| Compound | Case | Theory | Remark | Result |
|---|---|---|---|---|
| gaseous TaCl3 | name: tantalum trichloride | PBE0-D3(BJ)//ωB97X-D3(BJ) | not checked against measurements; a ground state's spin is unsure | vertical IE 7.65 eV; ionization energy (adiabatic) 7.52 eV; EA_v 1.10 eV; adiabatic electron affinity (EA_a) 1.42 eV; VDE (anion) 1.82 eV |
| gaseous TaF5(NHMe2) | name: (dimethylamine)pentafluorotantalum | PBE0-D3(BJ)//ωB97X-D3(BJ) | not checked against measurements | vertical IE 11.58 eV; ionization energy (adiabatic, cation in loosely held pieces) 8.99 eV; adiabatic electron affinity (EA_a) 0.32 eV; VDE (anion) 1.09 eV |
| gaseous TaOBr2 | name: dibromooxotantalum | B2GP-PLYP-D3(BJ)//ωB97X-D3(BJ) | not checked against measurements | vertical IE 8.79 eV; ionization energy (adiabatic) 8.36 eV; EA_v 1.84 eV; adiabatic electron affinity (EA_a) 1.92 eV; VDE (anion) 1.98 eV |
| gaseous Pd(CO)3 | name: tricarbonylpalladium | PBE0-D3(BJ)//ωB97X-D3(BJ) | not checked against measurements | vertical IE 9.16 eV; ionization energy (adiabatic) 8.33 eV; EA_v 0.80 eV; adiabatic electron affinity (EA_a) 0.97 eV; VDE (anion) 1.07 eV |
| gaseous Te(OMe)2 | name: dimethoxotellurium | ωB97M-V//ωB97X-D3(BJ) | not checked against measurements | vertical IE 8.27 eV; ionization energy (adiabatic) 7.97 eV; adiabatic electron affinity (EA_a) 1.16 eV; VDE (anion) 2.79 eV |
| gaseous Al(OAc)2 | name: bis(acetato)aluminium | ωB97M-V//ωB97X-D3(BJ) | not checked against measurements | vertical IE 6.87 eV; ionization energy (adiabatic) 5.27 eV; EA_v 0.36 eV; adiabatic electron affinity (anion optimises to a rearranged structure) 1.32 eV; anion vertical detachment energy (after anion rearrangement) 3.02 eV |
| gaseous WF5(NEt2) | name: (diethylamido)pentafluorotungsten | ωB97M-V//ωB97X-D3(BJ) | not checked against measurements | vertical IE 9.92 eV; EA_v 2.29 eV; adiabatic electron affinity (EA_a) 2.68 eV; VDE (anion) 3.11 eV |
| gaseous InHMeCl | name: chlorohydrido(methyl)indium | r2SCAN-D4//ωB97X-D3(BJ) | not checked against measurements | vertical IE 9.74 eV; ionization energy (adiabatic) 9.08 eV; EA_v 0.29 eV; adiabatic electron affinity (EA_a) 1.03 eV; VDE (anion) 1.88 eV |
| gaseous AlBr3(PMe3) | name: tribromo(trimethylphosphine)aluminium | B2GP-PLYP-D3(BJ)//ωB97X-D3(BJ) | not checked against measurements | vertical IE 9.53 eV; ionization energy (adiabatic) 9.01 eV; adiabatic electron affinity (EA_a) 0.12 eV; VDE (anion) 1.62 eV |
| gaseous Co(SiH3) | name: (silyl)cobalt | r2SCAN-D4//ωB97X-D3(BJ) | not checked against measurements | vertical IE 7.92 eV; ionization energy (adiabatic) 7.75 eV |
| gaseous FeCpCl | name: chloro(cyclopentadienyl)iron | PBE0-D3(BJ)//ωB97X-D3(BJ) | not checked against measurements | vertical IE 8.37 eV; EA_v 0.99 eV; adiabatic electron affinity (EA_a) 1.05 eV; VDE (anion) 1.07 eV |
| gaseous SnCl2(py) | name: dichloro(pyridine)tin | PBE0-D3(BJ)//ωB97X-D3(BJ) | not checked against measurements | vertical IE 8.61 eV; ionization energy (adiabatic) 8.08 eV; EA_v 0.59 eV; adiabatic electron affinity (EA_a) 1.09 eV; VDE (anion) 1.43 eV |
| gaseous MoF5(NH2) | name: amidopentafluoromolybdenum | r2SCAN-D4//ωB97X-D3(BJ) | not checked against measurements | vertical IE 11.35 eV; ionization energy (adiabatic) 10.12 eV; EA_v 2.30 eV; adiabatic electron affinity (EA_a) 3.15 eV; VDE (anion) 3.43 eV |
| gaseous AlCl2(OEt) | name: dichloro(ethoxo)aluminium | r2SCAN-D4//ωB97X-D3(BJ) | not checked against measurements | vertical IE 10.29 eV; ionization energy (adiabatic) 9.68 eV; adiabatic electron affinity (EA_a) 1.04 eV; VDE (anion) 2.43 eV |
| gaseous CF3Cl | name: chlorotrifluoromethane | PBE0-D3(BJ)//ωB97X-D3(BJ) | - | vertical IE 12.86 eV; ionization energy (adiabatic) 12.20 eV |
| gaseous GeMe(NH2)3 | name: triamino(methyl)germane | r2SCAN-D4//ωB97X-D3(BJ) | not checked against measurements | vertical IE 8.44 eV; ionization energy (adiabatic) 7.99 eV |